4H-SiC, Ti_{Si}–P_{C} complex, 4H host, defect with charge +1 and trigonal C3v symmetry; RPBE at r2SCAN's lattice; ⟨d(P–Si)⟩ over 3 Si neighbors of the defect P 2.163 Å